A vacancy on the Si sublattice paired with a P substitutional on Si (V_{Si}–P_{Si}) in beta-Si3N4 (space group P63/m, #176) was studied in HSE06 (remark: the host may rearrange around P_Si–v_Si(0); P_Si–v_Si can rearrange into a lower defect; v_Si can rearrange into a lower defect), where its binding energy (positive means attraction) for P_{Si}^{•} + V_{Si}′ ⇌ (P_{Si}–V_{Si})^{×} equals 1.57 eV.